DFT results

compound, symmetry, functional, largest persistent d-electron local moment in the paramagnet [μ_B], largest equal-time local magnetic moment of any d shell [μ_B], quasiparticle mass enhancement 1/Z
cobalt hafnium germanide Co₂HfGe₂, "I4/mmm, no. 139", PBEsol+DMFT, 0.194, 1.383, 1.323